First-principles data

Crystal  System  Theory  Remark  Impurity segregation energy with respect to the substitutional position in bulk Ir (negative = attractive) [eV]
silicon at the Σ5 (210)[001] symmetric tilt grain boundary in fcc iridium  solute on the Ir site 0.7 Å away from the interface plane, boundary area of 0.83 nm² per solute atom  DFT-r2SCAN  this method missed its lab check; the solute relaxes over 1 Å off that site  -0.32